{"formula": "chlorine-terminated monoclinic HfO2(-111) (2.3 terminal Cl/nm², 6.9 bridging Cl/nm²)", "case": "surface Hf atom (bonded to 4 O and 3 Cl, and to O of the adsorbate; 1.9 Å below the adsorbate-free surface's top heavy atom) beside intact adsorbed HCOOH, adsorbate coverage of 0.76 per nm²", "xc": "r2SCAN+rVV10", "minimum Hf–O bond length [angstrom]": 2.01, "Hf-O bond length (max) [angstrom]": 2.31, "minimum Hf–Cl bond length [angstrom]": 2.63, "Hf-Cl bond length (max) [angstrom]": 2.68, "d(Hf–O_ads) [angstrom]": 2.32}